{"compound": "NaCdBi", "space_group": "P4/nmm", "system": "(001) surface", "method": "r2SCAN+rVV10", "specific surface energy [J m-2]": 0.26}
{"compound": "tetragonal CoMnLaSi2(102) surface", "space_group": "P4/nmm", "method": "r2SCAN", "specific surface energy [J m-2]": 1.44}